{"formula": "carbon", "sg": "Fd-3m", "case": "biaxially strained by -1% in the (111) plane", "xc": "AIREBO (force field)", "strain-induced change in total energy [meV/atom]": 5.118, "mean in-plane stress σ∥ (positive = tensile) [GPa]": -14.98}
{"formula": "zirconium dioxide", "sg": "P42/nmc", "case": "+3.6% (001) biaxial strain, out-of-plane dimension fixed", "xc": "GGA-PBEsol", "strain-induced change in total energy [meV/atom]": 48.82, "mean in-plane stress σ∥ (positive = tensile) [GPa]": 18.34}
{"formula": "TaNb2WRu2", "sg": "P4mm", "case": "biaxially strained by +1.5% in the (110) plane", "xc": "SevenNet-l3i5 (machine-learned potential)", "strain-induced change in total energy [meV/atom]": 5.198, "mean in-plane stress σ∥ (positive = tensile) [GPa]": 3.279}
{"formula": "magnesium germanium nitride", "sg": "P3m1", "case": "+1% (0001) biaxial strain, out-of-plane dimension fixed", "xc": "GGA-PBE", "strain-induced change in total energy [meV/atom]": 2.217, "mean in-plane stress σ∥ (positive = tensile) [GPa]": 3.064}
{"formula": "GaAl5Sb3As3", "sg": "Pm", "case": "+1% strain applied along the [001] axis", "xc": "GGA-PBEsol", "strain-induced change in total energy [meV/atom]": 0.824, "uniaxial stress (tension positive) [GPa]": 1.042}
{"formula": "NbRhCoAg", "sg": "Pmmm", "case": "+3% biaxial strain in the (001) plane, other dimensions held", "xc": "PET-MAD-S 1.6 (machine-learned potential)", "strain-induced change in total energy [meV/atom]": 34.40, "mean in-plane stress σ∥ (positive = tensile) [GPa]": 12.01}
{"formula": "AuIn4", "sg": "C2/m", "case": "+2% (100) biaxial strain, out-of-plane dimension fixed", "xc": "PET-OMAD-S (machine-learned potential)", "strain-induced change in total energy [meV/atom]": 5.926, "mean in-plane stress σ∥ (positive = tensile) [GPa]": 1.830}
{"formula": "BeZnS2", "sg": "P3m1", "case": "+3% biaxial strain in the (0001) plane, other dimensions held", "xc": "MACE-MPA-0 (machine-learned potential)", "strain-induced change in total energy [meV/atom]": 16.74, "mean in-plane stress σ∥ (positive = tensile) [GPa]": 4.873}